DFT results

HSE06 (relaxed in HSE06) run on substitutional N at the O site in a-InGaZnO with In:Ga:Zn = 2:3:1, 3-fold O site, pre-defect distances 1.84/1.85 Å to Ga and 2.16 Å to In (remark: a learned potential made the glass; not checked against measurements, and a related check on crystals missed; one site in one model) finished: (+1/0) defect level below the bottom of the conduction band = 1.85 eV, (0/−1) defect level below the bottom of the conduction band = 0.96 eV, (+1/−1) defect level above the top of the valence band = 1.39 eV, (+1/0) defect level above the top of the valence band = 0.94 eV, (0/−1) defect level above the top of the valence band = 1.83 eV
r2SCAN run on 4H-SiC (P63mc) with Ge on 6.25% of the Si sites (3.0×10²¹ cm⁻³), periodic array of neutral dopants, site beside 4 C (hexagonal), at the undoped r2SCAN lattice, site symmetry 3m, no spin-orbit coupling (remark: not checked against measurements; another form is close in energy, and other methods may prefer it) finished: shift of the valence band maximum on doping, referenced to the host atomic cores = 0.030 eV, band-unfolding weight of the VBM state = 97 %, VBM weight on Ge = 3.2 %, host-core-aligned shift of the conduction band minimum (CBM) with doping = 0.065 eV, Bloch spectral weight of the CB edge = 98 %, Ge-projected weight of the conduction-band edge = 2.8 %
HSE06+D3(BJ)//r²SCAN+rVV10 run on a 6-atom Ir cluster on β-Si3N4(10-10) with 4.5 NH2 and 4.5 NH per nm², lowest form found, unreacted with the surface (remark: the same calculation in r2SCAN+rVV10 missed its lab check; an atom lies within the surface; may include a change of the surface itself; rests on an intact structure that is metastable against reacting with the surface) finished: Eb/n relative to isolated adatoms (positive = attractive) = 1.92 eV
r2SCAN run on amorphous indium gallium zinc oxide with an atomic ratio of In:Ga:Zn = 5:1:6, O atom (bonded to 2 In and 2 Zn at 2.02 to 2.25 Å), no defects, quench #1 (remark: such values missed their lab check; a learned potential made the glass) finished: ¹⁷O quadrupolar coupling constant C_Q = -2.23 MHz, quadrupolar asymmetry parameter ηQ = 0.81